crystal & space group & system & method & remark & result \\
\hline
interstitial O2 molecule in amorphous In-Ga-Zn oxide (In:Ga:Zn = 1:2:1) & - & site: beside a void, form at q = 0: triplet O2, metal bonds: none on either O, EC − EF = 0 eV, reference: O2(g) & HISS & a learned potential made the glass; not checked against measurements, and a related check on crystals missed; without dispersion; one site in one model; includes a lasting rearrangement of the glass & formation energy (charge -2) -1.79 eV \\
slab of Si(111) whose top-layer atoms are each capped with one H & - & etch step (*Si)SiHCl2 → *SiH + SiCl2(g) (SiCl2 leaving), simulation cell of 1.15 nm² & r²SCAN+rVV10 & - & zero-point correction to the activation barrier -0.07 eV; zero-point correction to the reaction energy (to the separated products) -0.07 eV \\
low-density a-InGaZnO4 model with ρ = 5.53 g·cm⁻³ & - & O atom (neighbours Ga at 1.87 Å (which has 4 O), Ga at 1.91 Å (3 O), In at 2.12 Å (5 O); 3.0 Å from the defect) at an O vacancy (charge 0; the missing O was bonded to 1 In, 1 Ga and 1 Zn; nearest metals Ga at 1.5 Å, Zn at 1.7 Å, In at 2.1 Å, Ga at 2.8 Å and Ga at 3.3 Å) & HSE06 ΔSCF on r²SCAN geometries & not checked against measurements; a learned potential made the glass & core-level O 1s binding-energy shift (relative to its element's mean in the defect-free film) 0.57 eV \\
hydroxylated monoclinic ZrO2(-111), with 4.5 bridging OH per nm² & - & MoO2Cl2 adsorbed on a full inhibitor layer of acetylacetone (enol) (bound by Hacac + OH* → C5H7O2* + H2O; 3.0 per nm²), 1.33 nm² cell & optB88-vdW//r²SCAN+rVV10 & not checked against measurements & molecular adsorption energy (negative if bound) -0.72 eV \\
gaseous GaBr3(NCMe) & - & name: (acetonitrile)tribromogallium & ωB97M-V without VV10//ωB97X-D3(BJ) & not checked against measurements & mean static electronic polarizability 18.6 Å³ \\
amorphous Si2N2O surface (NH2: 1.7 nm⁻², OH: 3.4 nm⁻², NH: 3.4 nm⁻²) with adsorbed RuO4 & - & 0.85 intact molecules per nm² & r²SCAN+rVV10 & the gap nearly closes, so it's sensitive to the cell and method; one small patch, and a learned potential made the glass; the surface is metastable, as it has a lower form; at best metastable, as a reacted form is lower in r2SCAN+rVV10 & net Bader charge on the adsorbate -0.08 e; vacuum level shift on adsorption 0.20 eV \\
gas-phase ion-pair formation e⁻ + Ti(CH2SiMe3)Cl3 → TiCl3⁻ + CH2SiMe3⁺ (rearranged) + e⁻ & - & - & PBE0-D3(BJ)//ωB97X-D3(BJ) & not checked against measurements & thermochemical threshold energy at 0 K 6.70 eV \\
Mo3Si & Pm-3n & 0.2 at% Si above stoichiometry & PBEsol + transition-state theory with r²SCAN vibrations & the same calculation in r2SCAN missed its lab check on diffusion in compounds; a lower path may exist & Arrhenius activation energy at 300 °C of the net-transport (not tracer) diffusivity of Si 3.19 eV; log10 of the net-transport (not tracer) diffusivity of Si in cm²/s at 100 °C -48.0; log10 of the net-transport (not tracer) diffusivity of Si in cm²/s at 300 °C -33.0; log10 of the net-transport (not tracer) diffusivity of Si in cm²/s at 400 °C -28.8 \\
amorphous Si3N4 with surface densities of 4.3 NH2 and 4.3 NH per nm² & - & reaction [C8H17O3P]H* + MoCl5 → [C8H17O3P]MoCl4* + HCl at a full inhibitor layer of octylphosphonic acid (bound by OctPO3H2 + NH2* → PC8H18O3* + NH3; 4.3 per nm²), A = 1.16 nm² per cell & optB88-vdW//r²SCAN+rVV10 & not checked against measurements; a chelated product may be lower; its edge-sharing tetrahedra may be unusually reactive; one patch of a glass that a learned potential made; the slab has a lower form & reaction energy (from the separated reactants to the separated products) 1.94 eV \\
Al(CH3CH(CH2)CH3)(N(CH3)2) adsorbed on Al-terminated Al3Ti(110) & - & - & RPBE//rev-vdW-DF2 & the same calculation in rev-vdW-DF2 missed its lab check & formation energy (against Al(s), CH4(g), NH3(g) and H2(g)) 4.44 eV \\
Ti-doped monoclinic Hf0.5Zr0.5O2 (P21/c) with 6.25% of cation sites substituted & - & εxx = εyy = -2% referred to the polar phase's (001) plane, this phase's own lowest-energy orientation, one SQS realization, Hf15Zr15Ti2O64 & DFT (PBEsol) & not checked against measurements & calculated band gap (counting any defect levels) 3.12 eV \\
anatase TiO2 & I4_1/amd & interstitial Ta atom & HSE06 hybrid DFT & a lower state may be missing; an unsure finite-size correction; a charge may not be stable; this method missed its lab check on levels & zero phonon line (hole capture at charge +4) 3.51 eV; relaxation energy (hole capture at charge +4) 1.19 eV; mean phonon energy (hole capture at charge +4) 77 meV; lower bound on the Huang Rhys factor (hole capture at charge +4) 15.4; classical barrier to nonradiative capture (hole capture at charge +4) 1.13 eV; emission peak if radiative (hole capture at charge +4) 2.32 eV \\
ordered Ge0.25Si0.75 & P-4m2 & Hf dopant on a Si site, at the 2g position of the ordered alloy, a site surrounded by 2 Si and 2 Ge atoms at 2.38 Å on average, under growth where the defect forms most readily, with Hf and Si chemical potentials of -1.72 and 0 eV relative to their elemental values & r²SCAN with HSE06 band edges & not checked against measurements & formation energy with Fermi level at valence band top (charge +2) 4.31 eV; formation energy with Fermi level at valence band top (charge +1) 4.02 eV; formation energy with Fermi level at valence band top (charge 0) 3.86 eV; formation energy with Fermi level in mid gap 3.86 eV \\
W substituting for In close to the interface between amorphous Al2O3 and bixbyite In2O3(001) & - & 0.9 Å deep in bixbyite-phase In2O3, relative to interface 1 & HISS & one site in one model; the same calculation in HSE06 missed its lab check & transition level above valence band of bixbyite In2O3 (+3/+2) 2.81 eV \\
Ni_4 on TiN(111) with the next N plane completely substituted by O & - & most stable cluster geometry obtained, surface reaction not included & RPBE & the same calculation in r2SCAN+rVV10 missed its lab check; rests on an intact structure that is metastable against reacting with the surface; an idealized termination & energy to split into adsorbed clusters of 2 and 2 atoms 3.05 eV \\
clean Ru(0001) surface & - & Cl atom (bonded to 3 Ru of the surface) of reacted AlMe2Cl (split into CH3Al (on Ru), CH3 (on Ru) and Cl (on Ru)), surface coverage 0.99 nm⁻² & r²SCAN on r²SCAN+rVV10 geometries & other products may be lower & Bader charge of Cl (ground state) -0.48 e; Bader charge of Cl (with the core hole, counting its charge) -0.04 e; adsorbate's gain of Bader electrons with the core hole (which overstates the charge transfer) 0.59 \\